First-principles data

Task: estimate the optB88-vdW result for a neutral V_Pb center (next to 1 S and 5 Se) in Pb₇S₂Se₃Te₂ in #2 (28-atom cell, from the pure elements) (remark: doubtful: it includes the strain energy of another functional's geometry).
Answer: defect formation energy 2.31 eV